First-principles data

orthorhombic CZGeS, temperature: 300, mass of: Ge, mass: 28.1
functional: Boltzmann equation in r2SCAN, with Ge's mass set to 28.1
relative coherence contribution to the lattice thermal conductivity at room temperature (BTE, r2SCAN, one element's mass changed): 2.04 %
four-phonon contribution to the total scattering rate of heat-carrying phonons at room temperature with one element's mass modified (BTE, r2SCAN): 12.6 %
phonon MFP at 50% κL accumulation at room temperature from the r2SCAN BTE with the atomic mass of one element modified: 212.3 nm
lattice thermal conductivity along the a axis at room temperature from the Boltzmann transport equation in r2SCAN with the atomic mass of one element changed: 8.22 W/mK
b-axis lattice thermal conductivity at room temperature (BTE, r2SCAN) with the atomic mass of one element changed: 7.23 W/mK
r²SCAN Boltzmann transport lattice thermal conductivity κ_lat along c at room temperature with an artificial mass for one element: 8.95 W/mK

BeCu2SiTe4 (I-42m, No. 121), temperature: 300, mass of: Be, mass: 65.4
functional: Boltzmann equation in r2SCAN, with Be's mass set to 65.4
relative coherence contribution to the lattice thermal conductivity at room temperature (BTE, r2SCAN, one element's mass changed): 0.85 %
four-phonon contribution to the total scattering rate of heat-carrying phonons at room temperature with one element's mass modified (BTE, r2SCAN): 13.3 %
phonon MFP at 50% κL accumulation at room temperature from the r2SCAN BTE with the atomic mass of one element modified: 115.9 nm
lattice thermal conductivity along the a axis at room temperature from the Boltzmann transport equation in r2SCAN with the atomic mass of one element changed: 12.04 W/mK
b-axis lattice thermal conductivity at room temperature (BTE, r2SCAN) with the atomic mass of one element changed: 12.04 W/mK
r²SCAN Boltzmann transport lattice thermal conductivity κ_lat along c at room temperature with an artificial mass for one element: 9.01 W/mK